Calculated properties

PBEsol on r²SCAN geometries gives one impact of a neutral 5 eV H atom on bare Mo(110) (incident along the normal, on a line that passes 0.87 Å from Mo at the top and 0.84 Å from Mo 2.1 Å below the top, slab at 0 K, at the moment of the greatest force on the projectile) (remark: not checked against measurements; one trajectory, not a mean; leaves out the loss to the electrons, which may be larger) an E_pot relative to the resting slab plus the isolated projectile of 1.00 eV. r²SCAN+rVV10 predicts that magnesium- and hafnium-codoped wurtzite Al0.75Sc0.25N, with 4.17% and 4.17% of cation sites occupied, respectively (0 GPa, Al32Sc12Hf2Mg2N48 quasirandom supercell, single configuration, one polar domain) (remark: not checked against measurements) has an e33 of 2.39 C/m², an e31 of -0.72 C/m², an e15 of -0.28 C/m² and an effective piezoelectric stress coefficient e31,f of a clamped film of -2.12 C/m². rev-vdW-DF2//r²SCAN+rVV10 gives the reaction Zn(NH3)* + NH3(g) → Zn(NH3)2* at a top Zn atom (originally bonded to 4 F and 1 O) on fluorinated wurtzite ZnO(10-10) with 11.9 F/nm² (surface unit cell of 1.34 nm²) (remark: not checked against measurements; the surface is metastable, as it has a lower form) an energy of reaction for ligand uptake of -1.24 eV. r²SCAN+rVV10 predicts that a free-standing (111) film of 5 cation layers cut from monoclinic (P21/c) Hf0.5Zr0.5O2 (Hf and Zr in alternate planes, with 6 H2O taken up on each face per 49 Å² cell) (remark: not checked against measurements) has an excess energy over the bulk monoclinic (P21/c) polymorph and free H2O molecules at 0 K of -205.5 meV per cation. transition-state theory on r²SCAN+rVV10 gives the reaction MoO2Br* + H2 → MoHO2* + HBr on methylated amorphous SiO2 (a model of SiOCH), with 2.8 Si-CH3 and 1.4 OH per nm², carrying the product of O-H* + MoO2Br2 → O-MoO2Br* + HBr (1.45 nm² cell, gas at 10 Pa) (remark: not checked against measurements; one patch of a glass that a learned potential made; the slab may have a lower form) a lg(k_des/s⁻¹) for gaseous product desorption, T = 250 °C of 12.2 and a log10 of the reactive sticking coefficient at 250 °C of -16.6. rev-vdW-DF2 gives Sc(CH3C(CH2)CH3)Cl2 adsorbed on the Al/Sc-terminated Al3Sc(111) surface a nearest-neighbour Sc_ads–Al_surf distance of 2.75 angstrom, a nearest-neighbour distance from adsorbate Sc to surface Sc of 3.67 angstrom, a nearest-neighbour Cl_ads–Sc_surf distance of 2.65 angstrom, an internal Sc-C bond length of the adsorbate of 2.46 angstrom, a longest C-C bond length in the adsorbate of 1.50 angstrom and a length of the longest Sc-Cl bond within the adsorbed species of 2.47 angstrom. RPBE gives S substituting for Si at the coincidence interface of tetragonal MoSi2(110) with N-terminated wurtzite AlN(000-1) (1 solute per 0.71 nm², 4:9 surface unit cell match, twist angle 0.1°, AlN strain -2.8% and -3.1%) (remark: not checked against measurements; an idealized interface, with no sites tried inside the AlN) an E_seg at the most stable segregation site, relative to a substitutional site in bulk MoSi2 (negative if bound) of -1.27 eV. HSE06 on r²SCAN geometries gives an O atom (bonded to 1 In, 1 Ga and 2 Zn; 3.16 Å from the defect) at interstitial H (charge -1; as a hydroxyl; nearest metals Zn at 2.2 Å, In at 2.4 Å, In at 2.6 Å, In at 2.7 Å and Ga at 3.0 Å) in amorphous In-Ga-Zn-O (In:Ga:Zn = 3:1:2) (remark: such values missed their lab check; a learned potential made the glass; metals trap two of the electrons, and in HSE06 such forms are almost never as stable as charge +1) a NQCC C_Q for ¹⁷O of 1.94 MHz. r²SCAN+rVV10 gives B3-type AlN with B at 25% cation-site occupancy (0 GPa, Al36B12N48 quasirandom supercell, single configuration) an effective coordination of Al atoms of 4.0, an average length of bonds to Al of 1.869 angstrom, an effective coordination of B atoms of 3.9, an average length of bonds to B of 1.646 angstrom, an effective coordination of N atoms of 3.6 and an average length of bonds to N of 1.783 angstrom. B2GP-PLYP-D3(BJ)//ωB97X-D3(BJ) predicts that the gas-phase ion-pair formation e⁻ + ZrCl3(NC4H8) → ZrCl3⁻ + NC4H8⁺ (rearranged) + e⁻ (ligand: pyrrolidino) (remark: not checked against measurements; a ground state's spin is unsure; spin-contaminated) has a 0 K thermochemical limit for the reaction of 7.88 eV. LAK on r²SCAN geometries gives an O atom (bonded to 2 Ga and 1 Zn; to 2 Ga and 2 Zn without the defect; 2.68 Å from the defect) at an O vacancy (charge +2; the missing O was bonded to 1 In and 2 Ga; nearest metals Ga at 1.9 Å, Ga at 2.2 Å, In at 2.3 Å, Zn at 2.8 Å and Zn at 2.9 Å) in InGaZnO4 (amorphous) (remark: such values missed their lab check; a learned potential made the glass) a NQCC C_Q for ¹⁷O of 5.12 MHz. HSE06+rVV10 on r²SCAN+rVV10 geometries gives lone sodium adatom on suspended monolayer 1H-MoS2 with one Mo vacancy and its entire first S coordination shell of six atoms also vacant (adsorbed state, 74-atom supercell of the sheet) a highest occupied level relative to vacuum on the atom side of -5.78 eV and a LUMO energy relative to the vacuum level on the atom's side of -5.02 eV. harmonic transition-state theory on rev-vdW-DF2 predicts that AlH2F* → AlH2* + F* on the Al-terminated Al3Ta(110) surface (remark: this method missed its lab check on barriers) has a log₁₀ of the forward rate constant kf (s⁻¹) at 200 °C of 6.7, a log₁₀ of the forward rate constant kf (s⁻¹) at 300 °C of 7.8, a log₁₀ of the forward rate constant kf (s⁻¹) at 400 °C of 8.6, a 300 °C reverse rate constant per site at unit coverages, log10(k/s⁻¹) of 12.9 and a log10 of the reaction probability per incident gas molecule at 300 °C of 0.0. r²SCAN+rVV10 predicts that O substituting for Se in free-standing monolayer 1T-SnSe2 (remark: a lower bound, as the guest's own compounds aren't counted; not checked against measurements) has a neutral defect formation energy (Sn-rich, O from O2 gas) of -1.97 eV and a neutral defect formation energy (Se-rich, O from O2 gas) of -1.42 eV. DFT-r2SCAN predicts that an O atom (bonded to 1 In, 1 Ga and 2 Zn; 3.20 Å from the defect) at an O vacancy holding one H (charge -1; as H on metal; the missing O was bonded to 1 In, 1 Ga and 1 Zn; nearest metals Ga at 2.1 Å, Zn at 2.3 Å, Zn at 3.1 Å, In at 3.4 Å and Zn at 3.5 Å) in amorphous In-Ga-Zn-O (In:Ga:Zn = 1:3:6) (remark: such values missed their lab check; a learned potential made the glass; it may ionize in a larger cell; metals trap two of the electrons, and in HSE06 such forms are almost never as stable as charge +1) has a NQCC C_Q for ¹⁷O of 4.19 MHz and an electric field gradient asymmetry parameter of 0.14. optB88-vdW//rev-vdW-DF2 gives Ru(acac)3 adsorbed on Ru(0001) precovered with 1.3 acac per nm² (1.59 nm² cell, acac: acetylacetonate) (remark: the same calculation in rev-vdW-DF2 missed its lab check on clean surfaces) an E_ads (negative if bound) of -2.41 eV and an adsorption energy relative to that on the clean surface (positive = destabilized) of 0.67 eV.